Simulation summary

Compound & Space group & Method & Result & expt. \\
\hline
MgRb₄Cl₆ & R-3c, rhombohedral & r2SCAN+rVV10 shifted to the HSE06 gap & refractive index at long wavelengths 1.60; electronic permittivity 2.55; refractive index at 589 nm 1.61; birefringence at long wavelengths 0.008; birefringence at 589 nm 0.009; Abbe number 52 & - \\
PdTlFr₂F₆ & Fm-3m, cubic & r2SCAN shifted to the HSE06 gap & refractive index at long wavelengths 1.95; electronic permittivity 3.80; refractive index at 589 nm 2.03; onset of direct absorption at 1 per μm 1.82 eV; computed onset above band gap 0.20 eV; onset of direct absorption at 10 per μm 2.01 eV & - \\
Ti₂MgO₅ & C2/c, monoclinic & r2SCAN shifted to the HSE06 gap & refractive index at long wavelengths 2.17; electronic permittivity 4.72; refractive index at 589 nm 2.24; birefringence at long wavelengths 0.093; birefringence at 589 nm 0.108; Abbe number 23 & Ti2MgO5 (Cmcm): refractive index 2.23 (at 589 nm, greatest principal value) \\
CrNdS₃ & Pnma, orthorhombic & r2SCAN shifted to the HSE06 gap & refractive index at long wavelengths 3.06; electronic permittivity 9.38; refractive index at 589 nm 3.73; birefringence at long wavelengths 0.198; birefringence at 589 nm 0.456; onset of direct absorption at 1 per μm 1.70 eV & - \\
HgRb₂Te & Fm-3m, cubic & r2SCAN+rVV10 shifted to the HSE06 gap & refractive index at long wavelengths 2.41; electronic permittivity 5.82; refractive index at 589 nm 2.83; onset of direct absorption at 1 per μm 2.74 eV; computed onset above band gap 0.11 eV; onset of direct absorption at 10 per μm 2.81 eV & - \\
C₁₄H₁₂BrF₃O₂ & P2₁, monoclinic & r2SCAN+rVV10 shifted to the HSE06 gap & refractive index at long wavelengths 1.68; electronic permittivity 2.81; refractive index at 589 nm 1.71; birefringence at long wavelengths 0.114; birefringence at 589 nm 0.128; Abbe number 30 & - \\
PaScPb₂S₆ & R3, rhombohedral & r2SCAN+rVV10 shifted to the HSE06 gap & refractive index at long wavelengths 2.77; electronic permittivity 7.65; refractive index at 589 nm 3.04; birefringence at long wavelengths 0.103; birefringence at 589 nm 0.132; onset of direct absorption at 1 per μm 2.76 eV & - \\
PuMnBa₂O₆ & Fm-3m, cubic & r2SCAN+U shifted to the HSE06 gap & refractive index at long wavelengths 3.48; electronic permittivity 12.1; refractive index at 589 nm 1.70; onset of direct absorption at 1 per μm 0.85 eV; computed onset above band gap 0.22 eV; onset of direct absorption at 10 per μm 0.89 eV & - \\